DFT results

With r2SCAN meta-GGA, we obtain for tetragonal MgSnSb₂ [I4̄2d, no. 122] a volume of 34.8 Å³/atom.
With r2SCAN meta-GGA, we obtain for rhombohedral Ti₂Ta₂C₃ [R3̄m, no. 166] a bulk modulus of 260 GPa.